First-principles data

2H-AlN, vacancy–Zr complex (Va_{N}–Zr_{Al}), charge +1, spin 1/2, about Cs symmetry, nucleus: Al with 4 N at 1.88 to 1.96 Å, 4.75 Å from the atom with the most spin by r2SCAN on HSE06 geometries (remark: the isotropic part lacks core polarization) -> isotropic component of the aluminum-27 hyperfine interaction 8.49 MHz, ²⁷Al anisotropic hyperfine constant b (A∥ = a + 2b) 1.03 MHz
corundum (Al2O3), Zr–N complex (Zr_{Al}–N_{O}), charge -1, spin 1/2, about C1 symmetry, nucleus: Al with 6 O at 1.80 to 2.02 Å, 3.21 Å from the atom with the most spin by PBEsol on HSE06 geometries (remark: the isotropic part lacks core polarization) -> isotropic component of the aluminum-27 hyperfine interaction 7.36 MHz, ²⁷Al anisotropic hyperfine constant b (A∥ = a + 2b) -0.81 MHz